DFT results

Crystal & Symmetry & Case & Theory & Remark & Result \\
\hline
LuPd$_2$Si$_2$ & I4/mmm, No. 139 & - & r2SCAN & not checked against measurements & Lu s-state weight in the summed PDOS at E$_F$ 2 %; Lu p-orbital share of the PDOS at E$_F$ 1 %; Lu d-state weight in the summed PDOS at E$_F$ 26 %; Pd s-state weight in the summed PDOS at E$_F$ 3 %; Pd p-orbital share of the PDOS at E$_F$ 3 %; Pd d-state weight in the summed PDOS at E$_F$ 34 % \\
half-Heusler MgPdSb & F$\bar{4}$3m, No. 216 & - & r2SCAN & not checked against measurements & Sb p-orbital share of the PDOS at E$_F$ 58 % \\
Ti$_2$PbC MAX phase & - & - & r2SCAN & not checked against measurements & Ti s-state weight in the summed PDOS at E$_F$ 1 %; Ti p-orbital share of the PDOS at E$_F$ 1 %; Ti d-state weight in the summed PDOS at E$_F$ 81 %; Pb s-state weight in the summed PDOS at E$_F$ 2 %; Pb p-orbital share of the PDOS at E$_F$ 12 %; Pb d-state weight in the summed PDOS at E$_F$ 1 % \\
α-titanium silicocarbide & - & - & r2SCAN & not checked against measurements & C p-orbital share of the PDOS at E$_F$ 5 % \\
ZrIr & Cmcm, No. 63 & - & r2SCAN & not checked against measurements & Zr s-state weight in the summed PDOS at E$_F$ 9 %; Zr p-orbital share of the PDOS at E$_F$ 5 %; Zr d-state weight in the summed PDOS at E$_F$ 40 %; Ir s-state weight in the summed PDOS at E$_F$ 6 %; Ir p-orbital share of the PDOS at E$_F$ 9 %; Ir d-state weight in the summed PDOS at E$_F$ 30 % \\
Ti3B4 & Immm & - & r2SCAN & not checked against measurements & Ti s-state weight in the summed PDOS at E$_F$ 2 %; Ti p-orbital share of the PDOS at E$_F$ 1 %; Ti d-state weight in the summed PDOS at E$_F$ 85 %; B s-state weight in the summed PDOS at E$_F$ 1 %; B p-orbital share of the PDOS at E$_F$ 12 % \\
C15 Al$_2$La & - & - & r2SCAN & not checked against measurements & Al d-state weight in the summed PDOS at E$_F$ 1 % \\
AuCu3-type LuGa$_3$ & - & - & r2SCAN & not checked against measurements & Lu s-state weight in the summed PDOS at E$_F$ 2 %; Lu d-state weight in the summed PDOS at E$_F$ 29 %; Ga s-state weight in the summed PDOS at E$_F$ 21 %; Ga p-orbital share of the PDOS at E$_F$ 46 %; Ga d-state weight in the summed PDOS at E$_F$ 1 % \\
C15 Al$_2$Sc & Fd$\bar{3}$m, No. 227 & - & r2SCAN & not checked against measurements & Sc s-state weight in the summed PDOS at E$_F$ 6 %; Sc p-orbital share of the PDOS at E$_F$ 2 %; Sc d-state weight in the summed PDOS at E$_F$ 61 %; Al s-state weight in the summed PDOS at E$_F$ 3 %; Al p-orbital share of the PDOS at E$_F$ 27 %; Al d-state weight in the summed PDOS at E$_F$ 2 % \\
Ni3Sn & Pmmn & with the a axis shorter than b & r2SCAN & not checked against measurements & Ni s-state weight in the summed PDOS at E$_F$ 4 %; Ni p-orbital share of the PDOS at E$_F$ 2 %; Ni d-state weight in the summed PDOS at E$_F$ 82 %; Sn s-state weight in the summed PDOS at E$_F$ 2 %; Sn p-orbital share of the PDOS at E$_F$ 10 % \\
Ru$_2$Al$_3$ & I4/mmm, No. 139 & - & r2SCAN & not checked against measurements & Al s-state weight in the summed PDOS at E$_F$ 4 %; Al p-orbital share of the PDOS at E$_F$ 36 %; Al d-state weight in the summed PDOS at E$_F$ 1 %; Ru s-state weight in the summed PDOS at E$_F$ 2 %; Ru p-orbital share of the PDOS at E$_F$ 4 %; Ru d-state weight in the summed PDOS at E$_F$ 52 % \\
B2 AuCd & Pm$\bar{3}$m, No. 221 & - & r2SCAN & not checked against measurements; the lattice has imaginary phonons at 295 K in one or more functionals & Au s-state weight in the summed PDOS at E$_F$ 23 %; Au p-orbital share of the PDOS at E$_F$ 22 %; Au d-state weight in the summed PDOS at E$_F$ 11 %; Cd s-state weight in the summed PDOS at E$_F$ 22 %; Cd p-orbital share of the PDOS at E$_F$ 21 %; Cd d-state weight in the summed PDOS at E$_F$ 1 % \\
LuNi$_2$Si$_2$ & I4/mmm, No. 139 & - & r2SCAN & not checked against measurements & Si p-orbital share of the PDOS at E$_F$ 22 %; Si d-state weight in the summed PDOS at E$_F$ 1 % \\
Au$_2$TiAl & Fm$\bar{3}$m, No. 225 & - & r2SCAN & not checked against measurements; the lattice has imaginary phonons at 295 K in one or more functionals & Ti s-state weight in the summed PDOS at E$_F$ 3 %; Ti p-orbital share of the PDOS at E$_F$ 1 %; Ti d-state weight in the summed PDOS at E$_F$ 66 %; Al s-state weight in the summed PDOS at E$_F$ 1 %; Al p-orbital share of the PDOS at E$_F$ 12 %; Au s-state weight in the summed PDOS at E$_F$ 4 % \\
TiNi$_2$Cu & Pmmn, No. 59 & in the setting with a < b & r2SCAN & not checked against measurements & Cu s-state weight in the summed PDOS at E$_F$ 3 %; Cu p-orbital share of the PDOS at E$_F$ 3 %; Cu d-state weight in the summed PDOS at E$_F$ 7 % \\
L12 TiIr$_3$ & - & - & r2SCAN & not checked against measurements & Ti s-state weight in the summed PDOS at E$_F$ 4 %; Ti p-orbital share of the PDOS at E$_F$ 1 %; Ti d-state weight in the summed PDOS at E$_F$ 13 %; Ir s-state weight in the summed PDOS at E$_F$ 3 %; Ir p-orbital share of the PDOS at E$_F$ 5 %; Ir d-state weight in the summed PDOS at E$_F$ 75 % \\
CoSn-type RhPb & - & - & r2SCAN & not checked against measurements; the lattice has imaginary phonons at 295 K in one or more functionals & Rh s-state weight in the summed PDOS at E$_F$ 2 %; Rh p-orbital share of the PDOS at E$_F$ 1 %; Rh d-state weight in the summed PDOS at E$_F$ 49 %; Pb s-state weight in the summed PDOS at E$_F$ 5 %; Pb p-orbital share of the PDOS at E$_F$ 43 %; Pb d-state weight in the summed PDOS at E$_F$ 1 % \\
V3B4 & Immm & - & r2SCAN & not checked against measurements & V d-state weight in the summed PDOS at E$_F$ 91 %; B p-orbital share of the PDOS at E$_F$ 8 % \\
C15 HfMo$_2$ & - & - & r2SCAN & not checked against measurements & Hf s-state weight in the summed PDOS at E$_F$ 1 %; Hf p-orbital share of the PDOS at E$_F$ 2 %; Hf d-state weight in the summed PDOS at E$_F$ 28 %; Mo s-state weight in the summed PDOS at E$_F$ 7 %; Mo p-orbital share of the PDOS at E$_F$ 5 %; Mo d-state weight in the summed PDOS at E$_F$ 57 % \\
FeB-type titanium monoboride & - & - & r2SCAN & not checked against measurements & Ti s-state weight in the summed PDOS at E$_F$ 2 %; Ti p-orbital share of the PDOS at E$_F$ 1 %; Ti d-state weight in the summed PDOS at E$_F$ 89 %; B p-orbital share of the PDOS at E$_F$ 7 % \\
L21 ScCu$_2$In & - & - & r2SCAN & not checked against measurements & Sc s-state weight in the summed PDOS at E$_F$ 1 %; Sc d-state weight in the summed PDOS at E$_F$ 53 %; Cu s-state weight in the summed PDOS at E$_F$ 5 %; Cu p-orbital share of the PDOS at E$_F$ 7 %; Cu d-state weight in the summed PDOS at E$_F$ 13 %; In s-state weight in the summed PDOS at E$_F$ 1 % \\
B32 lithium aluminide & - & - & r2SCAN & not checked against measurements & Li s-state weight in the summed PDOS at E$_F$ 28 %; Li p-orbital share of the PDOS at E$_F$ 2 %; Al s-state weight in the summed PDOS at E$_F$ 28 %; Al p-orbital share of the PDOS at E$_F$ 39 %; Al d-state weight in the summed PDOS at E$_F$ 3 % \\
TaMoN & P4/nmm, No. 129 & - & r2SCAN & not checked against measurements; the lattice has imaginary phonons at 295 K in one or more functionals & N s-state weight in the summed PDOS at E$_F$ 1 %; N p-orbital share of the PDOS at E$_F$ 7 % \\
Sc$_3$MgRu$_2$ & P4/mmm, No. 123 & - & r2SCAN & not checked against measurements & Ru p-orbital share of the PDOS at E$_F$ 6 %; Ru d-state weight in the summed PDOS at E$_F$ 15 % \\
LuPt2Si2 & I4/mmm & - & r2SCAN & not checked against measurements; the lattice has imaginary phonons at 295 K in one or more functionals & Si s-state weight in the summed PDOS at E$_F$ 3 %; Si p-orbital share of the PDOS at E$_F$ 25 %; Si d-state weight in the summed PDOS at E$_F$ 1 % \\
LuNi$_4$B & P6/mmm, No. 191 & - & r2SCAN & not checked against measurements & B p-orbital share of the PDOS at E$_F$ 10 % \\
B2 PdCu & Pm$\bar{3}$m, No. 221 & - & r2SCAN & not checked against measurements & Pd s-state weight in the summed PDOS at E$_F$ 3 %; Pd p-orbital share of the PDOS at E$_F$ 1 %; Pd d-state weight in the summed PDOS at E$_F$ 46 %; Cu s-state weight in the summed PDOS at E$_F$ 6 %; Cu p-orbital share of the PDOS at E$_F$ 1 %; Cu d-state weight in the summed PDOS at E$_F$ 42 % \\
Li$_2$AuIn & F$\bar{4}$3m, No. 216 & - & r2SCAN & not checked against measurements & Li s-state weight in the summed PDOS at E$_F$ 6 %; Li p-orbital share of the PDOS at E$_F$ 5 %; Au s-state weight in the summed PDOS at E$_F$ 4 %; Au p-orbital share of the PDOS at E$_F$ 6 %; Au d-state weight in the summed PDOS at E$_F$ 8 %; In s-state weight in the summed PDOS at E$_F$ 5 % \\
WRh3 & P63/mmc & - & r2SCAN & not checked against measurements & W s-state weight in the summed PDOS at E$_F$ 1 %; W p-orbital share of the PDOS at E$_F$ 1 %; W d-state weight in the summed PDOS at E$_F$ 13 %; Rh s-state weight in the summed PDOS at E$_F$ 2 %; Rh p-orbital share of the PDOS at E$_F$ 2 %; Rh d-state weight in the summed PDOS at E$_F$ 82 % \\
Ti$_2$AlC MAX phase & - & - & r2SCAN & not checked against measurements & Ti s-state weight in the summed PDOS at E$_F$ 2 %; Ti p-orbital share of the PDOS at E$_F$ 2 %; Ti d-state weight in the summed PDOS at E$_F$ 82 %; Al s-state weight in the summed PDOS at E$_F$ 2 %; Al p-orbital share of the PDOS at E$_F$ 10 %; Al d-state weight in the summed PDOS at E$_F$ 1 % \\
TiPt8 & I4/mmm & - & r2SCAN & not checked against measurements & Ti s-state weight in the summed PDOS at E$_F$ 1 %; Ti d-state weight in the summed PDOS at E$_F$ 3 %; Pt s-state weight in the summed PDOS at E$_F$ 4 %; Pt p-orbital share of the PDOS at E$_F$ 2 %; Pt d-state weight in the summed PDOS at E$_F$ 91 % \\
SrCu$_2$Si$_2$ & I4/mmm, No. 139 & - & r2SCAN & not checked against measurements & Si s-state weight in the summed PDOS at E$_F$ 5 %; Si p-orbital share of the PDOS at E$_F$ 58 %; Si d-state weight in the summed PDOS at E$_F$ 1 % \\